{"formula": "ScRh4Sn6", "sg": "I-42m, No. 121", "case": "Mössbauer hyperfine parameters of 119Sn", "xc": "r2SCAN meta-GGA", "average Mössbauer isomer shift (IS) referenced to CaSnO3 or SnO2 [mm/s]": 1.85}
{"formula": "Ba3Ga3Si", "sg": "Imm2", "xc": "r2SCAN meta-GGA", "plasma frequency [eV]": 1.60, "v_F,rms [×10⁵ m/s]": 2.56, "ρλ [×10⁻¹⁶ Ω m²]": 53.7, "min. plasma freq. [eV]": 0.91, "Drude plasma energy (maximum over directions) [eV]": 1.89, "figure of merit ρλ along the optimal transport axis [×10⁻¹⁶ Ω m²]": 37.1}
{"formula": "Ta2PtCu", "sg": "Pmm2, No. 25", "xc": "r2SCAN meta-GGA", "reflectance at 450 nm [%]": 53, "reflectance at 550 nm [%]": 50, "reflectance at 633 nm [%]": 50, "reflectance at 650 nm [%]": 50}
{"formula": "CsTl2AgI4", "sg": "Cmcm", "xc": "r²SCAN+rVV10", "closest Ag–I contact distance [Å]": 2.84, "closest Tl–I contact distance [Å]": 3.39, "closest Cs–I contact distance [Å]": 3.82}